Simulation summary

crystal & symmetry & case & theory & calculated band-gap energy [eV] \\
\hline
ScCr6Ge6 (10-11) surface & P6/mmm, hexagonal & 3.8-Å-thick slab & LDA & 0.00 \\
marrite (AgPbAsS3) & - & (001) surface plane, 10.8-Å-thick slab & PBEsol & 1.52 \\
Hf4CuZn3 (110) surface & P4/mmm, tetragonal & 11.4-Å-thick slab & HSE06 & 0.00 \\
ScAgTe2 & P-3m1 & - & HSE06 & 0.91 \\
Mg3Y2Cu (10-10) surface & P63/mmc, hexagonal & 15.2-Å-thick slab & HSE06 & 0.00 \\
InSeO3F (001) surface & P-1, triclinic & 19.6-Å-thick slab & HSE06 & 4.51 \\
Ni3Ga2Al & P-3m1 & (10-10) surface, 10.5 Å film & HSEsol & 0.00 \\
InGa4NAs4 & Cm & (010) surface, 3.9 Å film & HSE06 & 2.61 \\
BaSrTiMnSe6 & P3m1, trigonal & - & HSE06 & 0.00 \\
In4GaP4Sb & Imm2, orthorhombic & - & HSE12s+SOC & 0.64 \\
CoPt3Ni3 & - & (010) film, thickness ≈ 7 Å, indices referred to the ordered cell, Ru substituted for the outermost Pt & r²SCAN & 0.00 \\
TiSn3S7Se & Pm & - & HSE06+D3 & 0.90 \\